With r2SCAN+rVV10 shifted to the HSE06 gap, we obtain for SrErCuTe3 [Cmcm] a refractive index along the a axis at 589 nm of 3.26, a refractive index n along [010] at λ = 589 nm of 3.27 and a refractive index along the c axis at 589 nm of 3.29. With r2SCAN shifted to the HSE06 gap, we obtain for LaPmO2Cl2 [P4mm] a n⊥c (λ = 589 nm) of 2.01 and a refractive index along the c axis at 589 nm of 1.98. With r2SCAN+U shifted to the HSE06 gap, we obtain for LiNiGeO4 [Imma] a refractive index along the a axis at 589 nm of 2.42, a refractive index n along [010] at λ = 589 nm of 2.55 and a refractive index along the c axis at 589 nm of 2.43. Calculations on CdMn2TiO6 [R3] with r2SCAN+U shifted to the HSE06 gap yield a n⊥c (λ = 589 nm) of 3.82 and a refractive index along the c axis at 589 nm of 3.27. With r2SCAN shifted to the HSE06 gap, we obtain for SrRuF6 [C2] a refractive index at 589 nm normal to the ab plane of 1.57, a refractive index n along [010] at λ = 589 nm of 1.59 and a refractive index along the a axis at 589 nm of 1.60. Calculations on YCuW2O8 [P-1] with r2SCAN shifted to the HSE06 gap yield a refractive index n for 589 nm light polarised at 8° to the c axis of 2.13, a refractive index at 589 nm for light polarized almost perpendicular to the bc plane of 2.41 and a refractive index at 589 nm in a direction 28° from the b axis of 2.56. With r2SCAN shifted to the HSE06 gap+SOC, we obtain for Ac2PbAt2 [R-3m] a n⊥c (λ = 589 nm) of 2.57 and a refractive index along the c axis at 589 nm of 3.46. Calculations on BaSrCaBr6 [P-31c] with r2SCAN+rVV10 shifted to the HSE06 gap yield a n⊥c (λ = 589 nm) of 1.76 and a refractive index along the c axis at 589 nm of 1.74. With r2SCAN+rVV10 shifted to the HSE06 gap, we obtain for Rb2BeTe2 [Ibam] a refractive index along the a axis at 589 nm of 2.21, a refractive index n along [010] at λ = 589 nm of 2.24 and a refractive index along the c axis at 589 nm of 2.33. Calculations on Li4TiTcO6 [C2] with r2SCAN shifted to the HSE06 gap yield a refractive index at 589 nm normal to the ab plane of 2.07, a refractive index n along [010] at λ = 589 nm of 2.23 and a refractive index along the a axis at 589 nm of 2.24. Calculations on KUSe3S [P21/m] with r2SCAN+rVV10 shifted to the HSE06 gap yield a refractive index at 589 nm in a direction 32° from the a axis of 2.95, a refractive index at 589 nm in a direction 12° from the b axis of 3.39 and a refractive index n for 589 nm light polarised at 11° to the c axis of 4.41. With r2SCAN+rVV10 shifted to the HSE06 gap, we obtain for BaAgAuSe2 [Cmme] a refractive index along the a axis at 589 nm of 3.16, a refractive index n along [010] at λ = 589 nm of 3.79 and a refractive index along the c axis at 589 nm of 3.01. Calculations on CsTlTiCl6 [P312] with r2SCAN+rVV10 shifted to the HSE06 gap yield a n⊥c (λ = 589 nm) of 2.10 and a refractive index along the c axis at 589 nm of 1.87. Calculations on GdSb3O9 [P21/m] with r2SCAN shifted to the HSE06 gap yield a refractive index n for 589 nm light polarised at 20° to the c axis of 1.99, a refractive index n along [010] at λ = 589 nm of 2.01 and a refractive index at 589 nm in a direction 23° from the a axis of 2.04. Calculations on RbTlMgCl4 [P21/m] with r2SCAN+rVV10 shifted to the HSE06 gap yield a refractive index n along [010] at λ = 589 nm of 1.75, a refractive index at 589 nm normal to the bc plane of 1.79 and a refractive index along the c axis at 589 nm of 1.80. Calculations on CsSrTiF6 [Imma] with r2SCAN+U shifted to the HSE06 gap yield a refractive index along the a axis at 589 nm of 1.48, a refractive index n along [010] at λ = 589 nm of 1.50 and a refractive index along the c axis at 589 nm of 1.50. Calculations on Na2LiAs [P63/mmc] with r2SCAN shifted to the HSE06 gap yield a n⊥c (λ = 589 nm) of 2.89 and a refractive index along the c axis at 589 nm of 3.31. With r2SCAN+rVV10 shifted to the HSE06 gap, we obtain for CuC3N3H4Br [P-1] a refractive index at 589 nm in a direction 54° from the a axis of 1.70, a refractive index at 589 nm nearly normal to the ac plane of 1.87 and a refractive index n for 589 nm light polarised at 34° to the c axis of 1.95. With r2SCAN shifted to the HSE06 gap, we obtain for CsCoRhS3 [P21/m] a refractive index at 589 nm for light polarized almost perpendicular to the bc plane of 2.54, a refractive index at 589 nm in a direction 43° from the b axis of 3.43 and a refractive index n for 589 nm light polarised at 43° to the c axis of 4.84. Calculations on C12H12Ho2N2O16 [P-1] with r2SCAN+rVV10 shifted to the HSE06 gap yield a refractive index at 589 nm in a direction 43° from the a axis of 1.60, a refractive index at 589 nm in a direction 11° from the b axis of 1.71 and a refractive index n for 589 nm light polarised at 23° to the c axis of 1.75. Calculations on Ag2TeO4 [C2/c] with r2SCAN shifted to the HSE06 gap yield a refractive index n along [010] at λ = 589 nm of 2.29, a refractive index along the c axis at 589 nm of 2.29 and a refractive index along the a axis at 589 nm of 2.36. With r2SCAN shifted to the HSE06 gap, we obtain for Ag2Sc2TiS6 [P-31m] a n⊥c (λ = 589 nm) of 4.14 and a refractive index along the c axis at 589 nm of 3.61. With r2SCAN+U shifted to the HSE06 gap, we obtain for Bi2VO5 [Ama2] a refractive index along the a axis at 589 nm of 2.55, a refractive index n along [010] at λ = 589 nm of 2.43 and a refractive index along the c axis at 589 nm of 2.57. Calculations on C4H26B14N4O26 [P-1] with r2SCAN+rVV10 shifted to the HSE06 gap yield a refractive index at 589 nm in a direction 37° from the b axis of 1.50, a refractive index n for 589 nm light polarised at 43° to the c axis of 1.54 and a refractive index at 589 nm in a direction 28° from the a axis of 1.56. With r2SCAN shifted to the HSE06 gap, we obtain for Li2P2Se6 [C2/m] a refractive index n along [010] at λ = 589 nm of 2.85, a refractive index at 589 nm normal to the ab plane of 2.91 and a refractive index along the a axis at 589 nm of 3.33. Calculations on Ba5InTe6 [C2/m] with r2SCAN+rVV10 shifted to the HSE06 gap yield a refractive index at 589 nm in a direction 48° from the a axis of 2.70, a refractive index at 589 nm in a direction 16° from the b axis of 2.71 and a refractive index n for 589 nm light polarised at 27° to the c axis of 2.79. With r2SCAN shifted to the HSE06 gap, we obtain for Ba5O(PO4)3 [P63/m] a n⊥c (λ = 589 nm) of 1.69 and a refractive index along the c axis at 589 nm of 1.67. Calculations on Cs3KMg2Cl8 [P-3m1] with r2SCAN+rVV10 shifted to the HSE06 gap yield a n⊥c (λ = 589 nm) of 1.59 and a refractive index along the c axis at 589 nm of 1.61. Calculations on Cs3KAu2O [Immm] with r2SCAN shifted to the HSE06 gap yield a refractive index along the a axis at 589 nm of 2.02, a refractive index n along [010] at λ = 589 nm of 2.04 and a refractive index along the c axis at 589 nm of 2.48. Calculations on LiPbVO5 [C2/c] with r2SCAN shifted to the HSE06 gap yield a refractive index at 589 nm normal to the bc plane of 2.06, a refractive index n along [010] at λ = 589 nm of 2.12 and a refractive index along the c axis at 589 nm of 2.15. Calculations on Ce(AsO4)F [Pnma] with r2SCAN shifted to the HSE06 gap yield a refractive index along the a axis at 589 nm of 1.98, a refractive index n along [010] at λ = 589 nm of 2.02 and a refractive index along the c axis at 589 nm of 2.11. Calculations on Rb4PoSe [P4/mmm] with r2SCAN+rVV10 shifted to the HSE06 gap yield a n⊥c (λ = 589 nm) of 2.05 and a refractive index along the c axis at 589 nm of 2.06.